crystal & symmetry & case & method & remark & result \\
\hline
orthorhombic Rb2Na2MgZn3As4 & Fmm2 & P = 4.5 GPa & PBEsol & without LO-TO splitting & highest Γ-point phonon frequency 317 cm^-1 \\
Sr2CaBN3 & P4/mmm & - & PBEsol & - & lowest Γ-point phonon frequency excluding acoustic modes (imaginary reported as negative) 18.56 cm^-1 \\
monoclinic CsNaPdO2 & C2/m & - & HSE06 & without LO-TO splitting & highest Γ-point phonon frequency 579 cm^-1 \\
rhombohedral Ba2Cd3Ag & R-3m & with the lattice vectors of Ba2Mg3Ag & r²SCAN & - & computed VBM–CBM gap 0.00 eV \\
tetragonal Hf2Co & I4/mcm & - & rVV10 & - & average volume per atom 18.2 A^3/atom \\
rhombohedral InAsO2 & R-3m & - & PBEsol & without LO-TO splitting & highest Γ-point phonon frequency 533 cm^-1 \\
orthorhombic Sc5Ga3N8 & Immm & with the lattice vectors of Sc5Al3N8 & DD-r2SCANH & - & computed smallest direct gap 1.767 eV \\
orthorhombic InGaTe3 & Cmc2_1 & - & r2SCAN+D3(BJ)-ATM & - & average volume per atom 32.4 A^3/atom \\
tetragonal strontium indium sulfide & I422 & - & r2SCAN+D3(BJ)-ATM & without LO-TO splitting & highest Γ-point phonon frequency 360 cm^-1 \\
monoclinic Mg2CdZnSeS3 & Cm & - & PBEsol & - & speed of sound (shear waves, polycrystal) 2.305 km/s; Debye temperature Θ_D from the average sound velocity 271.3 K \\
rhombohedral Ga3PO7 & R3m & - & PBEsol & - & formation enthalpy -2.06 eV per atom \\
rhombohedral HgGa4Bi4Te & R3m & - & r²SCAN & - & average volume per atom 32.7 A^3/atom \\
hexagonal Al2TeSe & P-6m2 & - & rVV10 & - & incompressibility 28 GPa \\
rhombohedral Mg2AlGa3O8 & R-3m & under +1.5% shear between [11-20] and [1-100] & PBEsol+D3 & - & energy difference ΔE with respect to the unstrained lattice 0.658 meV atom⁻¹; stress in shear 1.388 GPa \\
IrN2 & P21/c & +1.2% biaxial strain in the (010) plane & HSE06 & without LO-TO splitting & highest Γ-point phonon frequency 939 cm^-1 \\
rhombohedral Mg2PH & R-3m & - & PBEsol+D3 & - & computed smallest direct gap 2.662 eV \\
rhombohedral Pb4GeSe3Te2 & R3m & with the lattice vectors of Pb4SnSe3Te2 & GFN1-xTB (tight binding) & without LO-TO splitting & highest Γ-point phonon frequency 183 cm^-1 \\
Ge2STeSe2 & Cm & - & rev-vdW-DF2 & doubtful: the gap is so narrow that the bands may be inverted & effective mass of electrons 0.43 m0 \\
rhombohedral Ga5P4Sb & R3m & P = 6 GPa & PBEsol & - & average volume per atom 20.2 A^3/atom \\
orthorhombic V4NiPd & Cmmm & +3% equibiaxial strain in (001), other strain components zero & PBEsol & - & N(E) within ~0.2 eV of E_F 1.137 states/eV per atom; energy difference ΔE with respect to the unstrained lattice 30.23 meV atom⁻¹; average in-plane normal stress (+ tensile, − compressive) 11.76 GPa \\
orthorhombic Ge2Si3 & Imm2 & - & LDA & - & average volume per atom 20.4 A^3/atom \\
cubic Sr4In6O12Te & I-43m & - & PBEsol & - & Δn (n_e − n_o) 0.000 \\
tetragonal KLiSe & P4/nmm & - & GW (G0W0 from PBE) & - & computed smallest direct gap 4.272 eV \\
orthorhombic Ag2ZnSiS2Se2 & Fmm2 & - & PBEsol & - & incompressibility 67 GPa \\
orthorhombic ZrRhPdAu & Pmmm & [010] axis strained uniaxially by -1.6% & r²SCAN & - & computed VBM–CBM gap 0.00 eV \\
tetragonal IrNiSn4 & P4/mmm & - & HSE06 & - & N(E) within ~0.2 eV of E_F 0.270 states/eV per atom \\
TaVMo2 & C2/m & - & BEEF-vdW & - & formation enthalpy -0.07 eV per atom \\
rhombohedral CdPb3S3Se & R3m & - & PET-MAD-S 1.6 (machine-learned potential) & without LO-TO splitting & highest Γ-point phonon frequency 243 cm^-1 \\
ZrMoZn4 & F-43m & +1% biaxial strain in the (111) plane & HSE06 & - & lowest Γ-point phonon frequency excluding acoustic modes (imaginary reported as negative) 90.76 cm^-1 \\
tetragonal CsKMnF2Cl4 & I-4m2 & - & WC & - & average volume per atom 25.3 A^3/atom \\
rhombohedral magnesium cyanamide & R-3m & - & TM & - & average volume per atom 10.7 A^3/atom \\
PtNO2F6 & Cmmm & - & r2SCAN+D3(BJ) & - & formation enthalpy -1.08 eV per atom \\